Computed values

We ran r2SCAN+D3(BJ) on CsScH2P2O8 (P21/c) (+1.5% uniaxial strain along [100]) (remark: doubtful) and found that its hole mass (harmonic mean over directions) is 2.909 m_e.
When ZrHfS<sub>4</sub> (P-3m1, trigonal) is calculated with r2SCAN+D3(BJ) (remark: doubtful), the hole mass (harmonic mean over directions) is 0.791 m_e.
When B<sub>2</sub>Al<sub>5</sub>P<sub>7</sub> (R3m, rhombohedral) (at 4 GPa) is calculated with r2SCAN, the hole mass (harmonic mean over directions) is 0.391 m_e.
We ran optB88-vdW on carbon dioxide (P4<sub>2</sub>/mnm, tetragonal) (remark: doubtful) and found that its hole mass (harmonic mean over directions) is 2.818 m_e.
When C<sub>20</sub>H<sub>8</sub>N<sub>2</sub>S<sub>4</sub> (P2<sub>1</sub>, monoclinic) is calculated with rev-vdW-DF2, the hole mass (harmonic mean over directions) is 6.981 m_e.
We ran optB88-vdW on MoMgN<sub>2</sub> (P6<sub>3</sub>/mmc, hexagonal) and found that its hole mass (harmonic mean over directions) is 0.436 m_e.
We ran vdW-DF2 on C<sub>20</sub>H<sub>14</sub>N<sub>4</sub> (P-1, triclinic) (at 1.5 GPa) (remark: doubtful) and found that its hole mass (harmonic mean over directions) is 1.930 m_e.
We ran SCAN+rVV10 on YbCsO<sub>2</sub> (R-3m, rhombohedral) (remark: 4f levels left out) and found that its hole mass (harmonic mean over directions) is 1.116 m_e.
When ZnBa<sub>2</sub>SeO<sub>6</sub> (R-3m, rhombohedral) is calculated with PBEsol (remark: doubtful), the hole mass (harmonic mean over directions) is 1.968 m_e.
We ran r2SCAN on Pb<sub>4</sub>SrBaO<sub>6</sub> (Amm2, orthorhombic) (remark: doubtful) and found that its hole mass (harmonic mean over directions) is 0.670 m_e.
When Sr<sub>3</sub>Ge<sub>2</sub>O<sub>7</sub> (I4/mmm, tetragonal) (-1.5% uniaxial strain along [110]) is calculated with r2SCAN, the hole mass (harmonic mean over directions) is 1.283 m_e, the energy relative to the unstrained cell is 2.558 meV/atom and the uniaxial stress, positive in tension is -4.245 GPa.
When Si<sub>3</sub>GeC<sub>2</sub> (Cmc2<sub>1</sub>, orthorhombic) (+1% uniaxial strain along [100]) is calculated with LDA, the hole mass (harmonic mean over directions) is 0.642 m_e, the energy relative to the unstrained cell is 1.220 meV/atom and the uniaxial stress, positive in tension is 3.017 GPa.
We ran PBEsol on Ni<sub>2</sub>Ca<sub>5</sub>Sr<sub>3</sub>S<sub>12</sub> (R32, rhombohedral) and found that its hole mass (harmonic mean over directions) is 0.643 m_e.
When NaCsBr<sub>2</sub> (P4/nmm, tetragonal) is calculated with mTASK (remark: doubtful), the hole mass (harmonic mean over directions) is 1.548 m_e.
We ran SG4 on Ga<sub>2</sub>Ti<sub>6</sub>Se (Fm-3m, cubic) (remark: doubtful: the gap is so narrow that the bands may be inverted) and found that its hole mass (harmonic mean over directions) is 0.694 m_e.
We ran r2SCAN on magnesium metasilicate ilmenite (-4.5% uniaxial strain along [1-100]) and found that its hole mass (harmonic mean over directions) is 1.405 m_e, its energy relative to the unstrained cell is 23.84 meV/atom and its uniaxial stress, positive in tension is -19.28 GPa.
When ZrMgLi<sub>2</sub>SeS<sub>3</sub> (Pm, monoclinic) is calculated with PBEsol, the hole mass (harmonic mean over directions) is 0.677 m_e, the shear modulus (Hill average) is 34.80 GPa, the Young's modulus (Hill average) is 86.04 GPa, the Poisson's ratio (Hill average) is 0.236 and the longitudinal speed of sound in a polycrystal is 5.356 km/s.
When SrTaH7 (P21/m) (at 9 GPa) is calculated with r2SCAN, the hole mass (harmonic mean over directions) is 0.792 m_e.
When Cd6S4SeTe (Cm) is calculated with LDA (remark: doubtful: the gap is so narrow that the bands may be inverted), the hole mass (harmonic mean over directions) is 0.175 m_e.
When Ga3B5N7P (P3m1) is calculated with SG4 (remark: doubtful: the gap is so narrow that the bands may be inverted), the hole mass (harmonic mean over directions) is 0.341 m_e.
When PbBeMgGeAs<sub>4</sub> (C2, monoclinic) is calculated with r2SCAN, the hole mass (harmonic mean over directions) is 0.146 m_e.
We ran r2SCAN on ZrLa<sub>2</sub>MgO<sub>6</sub> (R-3, rhombohedral) (+0.5% biaxial strain in the (0001) plane) and found that its hole mass (harmonic mean over directions) is 1.147 m_e, its median energy of the optical transitions is 8.791 eV, its energy relative to the unstrained cell is 0.627 meV/atom and its mean in-plane stress, positive in tension is 1.752 GPa.
We ran r2SCAN+D3(BJ) on C7H5FO2 (P21) (remark: doubtful) and found that its hole mass (harmonic mean over directions) is 3.505 m_e.
When BeCdSSe (R3m, rhombohedral) is calculated with PBEsol, the hole mass (harmonic mean over directions) is 0.348 m_e.
We ran vdW-DF-cx on AlAgMg<sub>2</sub>Te<sub>4</sub> (I-42m, tetragonal) (-1% biaxial strain in the (100) plane) and found that its hole mass (harmonic mean over directions) is 0.421 m_e.
When C<sub>11</sub>H<sub>20</sub>N<sub>2</sub>O<sub>3</sub> (P1, triclinic) (at 4 GPa) is calculated with HSE06+D3(BJ) (remark: doubtful), the hole mass (harmonic mean over directions) is 3.135 m_e.
When Al<sub>5</sub>GaP<sub>4</sub>Sb<sub>2</sub> (Cm, monoclinic) (on the lattice of GaAl5P4As2) is calculated with PBEsol, the hole mass (harmonic mean over directions) is 0.312 m_e.
When rock-salt aluminum nitride (-2% uniaxial strain along [110]) is calculated with SCAN+rVV10, the hole mass (harmonic mean over directions) is 0.575 m_e, the energy relative to the unstrained cell is 6.644 meV/atom and the uniaxial stress, positive in tension is -12.93 GPa.
When CdI2-type nickel dioxide (-0.8% uniaxial strain along [1-100]) is calculated with r2SCAN+D3(BJ) (remark: doubtful: two programs disagree under rVV10), the hole mass (harmonic mean over directions) is 3.378 m_e.
We ran rVV10 on C2H8ClN (C2/m) (remark: doubtful) and found that its hole mass (harmonic mean over directions) is 2.122 m_e.
We ran r2SCAN+rVV10 on C<sub>6</sub>H<sub>4</sub>ClNO<sub>2</sub> (P-1, triclinic) (at 1.5 GPa) and found that its hole mass (harmonic mean over directions) is 2.665 m_e.
We ran PBEsol+D3(BJ) on C<sub>10</sub>H<sub>6</sub>Cl<sub>2</sub>N<sub>2</sub>S<sub>2</sub> (P-1, triclinic) (at 4 GPa) and found that its hole mass (harmonic mean over directions) is 2.943 m_e.